Crystal  Symmetry  System  Theory  Result
Rh$_2$O$_3$  R-3c  +1.6% biaxial strain in the (0001) plane  GGA-PBEsol  hole mass (harmonic mean over directions) 1.918 m_e
CdCl2-type NiCl$_2$  -  -4.5% biaxial strain in the (0001) plane  PBE+D3(BJ)  lowest optical phonon at the zone centre (negative if imaginary) 173.2 cm⁻¹